First-principles data

Crystal  Space group  Theory  Result
Bi2HgF12  P-1  r2SCAN+rVV10  hole eff. mass (11° from [110]) 6.5 m₀; hole effective mass at 18 degrees from the direction perpendicular to the ab plane 30 m₀; hole eff. mass (24° from [1−10]) 38 m₀
stannite-type CoCu₂SiS₄  -  r²SCAN  hole effective mass mh* in the (001) plane 0.72 m₀
AlZnON  No. 26  r²SCAN  b-axis hole mass mh,b 0.85 m₀; hole effective mass along c 1.1 m₀; hole effective mass along the a axis 1.5 m₀
lanthanum yttrium oxide La₃Y₁₃O₂₄  No. 1  r²SCAN  effective hole mass along a direction tilted 12° from the normal to the b–c plane 5.5 m₀; hole eff. mass (14° from [011]) 7.8 m₀; hole eff. mass (11° from [01−1]) 11 m₀
titanium tin oxide TiSn₇O₁₆  No. 71  r²SCAN  hole effective mass along the a axis 1.5 m₀; b-axis hole mass mh,b 1.5 m₀; hole effective mass along c 2.0 m₀
In3AsO7  C2221  r²SCAN  hole effective mass along the a axis 0.80 m₀; hole effective mass along c 1.7 m₀; b-axis hole mass mh,b 5.6 m₀
rubidium lithium selenide RbLiSe  No. 129  r2SCAN+rVV10  hole effective mass mh* in the (001) plane 0.96 m₀; hole effective mass along c 7.6 m₀
barium gallium aluminum oxide BaGaAlO₄  No. 5  r²SCAN  hole effective mass at 17° from the a axis 1.9 m₀; hole effective mass at 17 degrees from the direction perpendicular to the ab plane 3.9 m₀; b-axis hole mass mh,b 12 m₀
bismuth nickel tantalum oxide BiNiTaO₆  No. 102  r2SCAN+U  hole effective mass mh* in the (001) plane 8.5 m₀; hole effective mass along c 6.5 m₀
Sr₃CoC₃N₃  No. 176  r²SCAN  hole effective mass mh* in the (001) plane 4.4 m₀; hole effective mass along c 3.2 m₀
barium tin vanadium oxide BaSnV₂O₈  No. 147  r²SCAN  hole effective mass mh* in the (001) plane 3.5 m₀; hole effective mass along c 3.0 m₀
cesium terbium selenide CsTbSe₄  No. 125  r2SCAN+rVV10  hole effective mass mh* in the (001) plane 0.31 m₀
HAsO3  P21/c  r2SCAN+rVV10  m* of holes at 10° from the c-axis 4.5 m₀; b-axis hole mass mh,b 8.2 m₀; effective hole mass along a direction tilted 10° from the normal to the b–c plane 17 m₀
cesium lead zinc selenide Cs₂PbZn₂Se₄  No. 12  r2SCAN+rVV10  b-axis hole mass mh,b 0.60 m₀; m* of holes at 16° from the c-axis 1.3 m₀; effective hole mass along a direction tilted 16° from the normal to the b–c plane 3.4 m₀
strontium actinium uranium phosphide Sr₃Ac₂UP₆  No. 12  r2SCAN+rVV10  hole effective mass along the a axis 1.1 m₀; b-axis hole mass mh,b 1.6 m₀; out-of-plane hole effective mass (⊥ ab) 2.7 m₀
silicon phosphide (SiP)  No. 166  r2SCAN+rVV10  hole effective mass mh* in the (001) plane 1.4 m₀; hole effective mass along c 0.17 m₀
Cs3Sr2Br7  I4/mmm  r2SCAN+rVV10  hole effective mass mh* in the (001) plane 4.8 m₀; hole effective mass along c 4.8 m₀
cesium potassium hydride Cs₃KH₄  No. 65  r2SCAN+rVV10  hole effective mass along the a axis 0.69 m₀; hole effective mass along c 0.69 m₀; b-axis hole mass mh,b 1.3 m₀
cesium lithium cadmium oxide CsLiCd₃O₄  No. 8  r²SCAN  effective hole mass along a direction tilted 12° from the normal to the b–c plane 2.3 m₀; b-axis hole mass mh,b 2.6 m₀; m* of holes at 12° from the c-axis 4.1 m₀
HgSbF₆  No. 132  r²SCAN  hole effective mass mh* in the (001) plane 3.4 m₀; hole effective mass along c 5.1 m₀
SnSbO₄  No. 65  r²SCAN  b-axis hole mass mh,b 0.30 m₀; hole effective mass along c 0.64 m₀; hole effective mass along the a axis 14 m₀
potassium calcium cadmium bromide KCaCdBr₅  No. 15  r2SCAN+rVV10  hole effective mass at 20 degrees from the direction perpendicular to the ab plane 1.2 m₀; b-axis hole mass mh,b 4.2 m₀; hole effective mass at 20° from the a axis 9.7 m₀
palladium vanadium fluoride PdVF₆  No. 2  r2SCAN+U  m* of holes at 14° from the c-axis 3.4 m₀; hole effective mass at 13° from the b axis 6.4 m₀; hole effective mass perpendicular to the bc plane 46 m₀
barium copper plutonium sulfide BaCuPuS₃  No. 63  r²SCAN  hole effective mass along c 0.46 m₀; hole effective mass along the a axis 1.2 m₀; b-axis hole mass mh,b 7.0 m₀